DFT-PBE run on tetragonal Nb4N3, biaxially strained by +0.75% in the (110) plane finished: density of states within about 0.2 eV of the Fermi level = 0.412 states/eV per atom, energy relative to the unstrained cell = 2.064 meV/atom, mean in-plane stress, positive in tension = 3.783 GPa
DFT-PBE run on Pb2ZrNbO6 (space group P4mm), biaxially strained by +2.4% in the (001) plane (remark: doubtful: the average over energy may be far from the value at the Fermi level itself, and can even change the other way) finished: density of states within about 0.2 eV of the Fermi level = 0.323 states/eV per atom
DFT (LDA) run on L11 CuPt (space group R-3m) (remark: doubtful) finished: density of states within about 0.2 eV of the Fermi level = 0.418 states/eV per atom
revTPSS run on ZrMo3N4 (space group P-3m1), external pressure of 12 GPa finished: density of states within about 0.2 eV of the Fermi level = 0.364 states/eV per atom
DFT-r2SCAN run on LaAl2 (space group P6/mmm) finished: density of states within about 0.2 eV of the Fermi level = 0.513 states/eV per atom, mean Fermi velocity = 5.201 10⁵ m/s
DFT-PBE run on HfZrNb2N4 (space group P2/m) finished: density of states within about 0.2 eV of the Fermi level = 0.349 states/eV per atom
WC run on CsCl-type PdCu (remark: doubtful) finished: density of states within about 0.2 eV of the Fermi level = 0.707 states/eV per atom
PW91 run on WNbS2Te2, two-dimensional structure finished: density of states within about 0.2 eV of the Fermi level = 0.637 states/eV per atom